Rb2SCl6 in Fm-3m, on the lattice of Rb2SeCl6 by DFT (r2SCAN) -> mean distance to the closest neighbouring atom 2.611 Å, avg. NN distance at the S site (6 neighbors) 2.338 Å
trigonal SnB<sub>2</sub>O<sub>3</sub>H<sub>2</sub> in P31m, no. 157, on the lattice of SnB2O3F2 by r²SCAN+rVV10 -> mean distance to the closest neighbouring atom 1.449 Å, H-site bond distance averaged over the first neighbor shell 1.232 Å
trigonal In<sub>2</sub>Al<sub>4</sub>N<sub>5</sub>P in P3m1, no. 156, on the lattice of Ga2Al4N5P by DFT (r2SCAN) -> mean distance to the closest neighbouring atom 1.891 Å, In-site bond distance averaged over the first neighbor shell 2.053 Å
tetragonal HfTa<sub>2</sub>W<sub>3</sub>C<sub>6</sub> in P4/mmm, no. 123, on the lattice of HfTa2Nb3C6 by DFT (r2SCAN) -> mean distance to the closest neighbouring atom 2.232 Å, avg. NN distance at the W site (6 neighbors) 2.250 Å
Mo2TiTe6 in R-3, on the lattice of Hf2TiTe6 by r²SCAN+rVV10 -> mean distance to the closest neighbouring atom 2.802 Å, avg. NN distance at the Mo site (6 neighbors) 2.803 Å
orthorhombic ZnSiO<sub>3</sub> in Amm2, no. 38, on the lattice of ZnGeO3 by hybrid DFT (HSE06) -> mean distance to the closest neighbouring atom 1.731 Å, avg. NN distance at the Si site (4 neighbors) 1.678 Å
B3P2Sb in P3m1, +1% biaxial strain in the (0001) plane, other dimensions held by DFT (r2SCAN) -> mean distance to the closest neighbouring atom 2.002 Å, minimum first-shell coordination distance d<sub>min</sub> of P 1.925 Å, longest P–X distance (X = first-shell neighbor) 2.072 Å
Zn4SSeTe2 in Cm, +3% uniaxial strain along [010], other dimensions held by hybrid DFT (HSE06) -> mean distance to the closest neighbouring atom 2.478 Å, minimum first-shell coordination distance d<sub>min</sub> of Te 2.606 Å, longest Te–X distance (X = first-shell neighbor) 2.677 Å
monoclinic YScC in P2/m, no. 10, +2.4% uniaxial strain along [010], other dimensions held by DFT (r2SCAN) -> mean distance to the closest neighbouring atom 2.356 Å, minimum first-shell coordination distance d<sub>min</sub> of Sc 2.279 Å, longest Sc–X distance (X = first-shell neighbor) 2.347 Å
orthorhombic ordered Nb<sub>0.5</sub>Ta<sub>0.5</sub> in Cmmm, no. 65, on the lattice of NbMo by DFT (r2SCAN) -> mean distance to the closest neighbouring atom 2.765 Å, avg. NN distance at the Ta site (8 neighbors) 2.787 Å
rhombohedral Ni<sub>4</sub>Ag in R-3m, no. 166, on the lattice of Pd4Ag by DFT-PBEsol -> mean distance to the closest neighbouring atom 2.566 Å, avg. NN distance at the Ni site (12 neighbors) 2.722 Å
tetragonal ordered Ba<sub>0.8</sub>Ca<sub>0.2</sub>Te in I4/mmm, no. 139, on the lattice of Sr4CaTe5 by hybrid DFT (HSE06) -> mean distance to the closest neighbouring atom 3.246 Å, avg. NN distance at the Ba site (6 neighbors) 3.335 Å